Calculated properties

## CsGa6 (space group Pm-3m)
SevenNet-l3i5 (machine-learned potential) results
softest optical mode frequency at q = 0 (negative if unstable): -47.91 1/cm

## CdIn$_{6}$Ca$_{2}$ (space group P$\bar{3}$m1, trigonal)
PBEsol results
softest optical mode frequency at q = 0 (negative if unstable): 31.42 1/cm

## AlCo$_{3}$S$_{4}$ (space group I$\bar{4}$2m, tetragonal)
MACE-MPA-0 (machine-learned potential) results
softest optical mode frequency at q = 0 (negative if unstable): 49.97 1/cm

## NiPt5Zn4 (space group P4/mmm)
MACE-MPA-0 (machine-learned potential) results
softest optical mode frequency at q = 0 (negative if unstable): 38.74 1/cm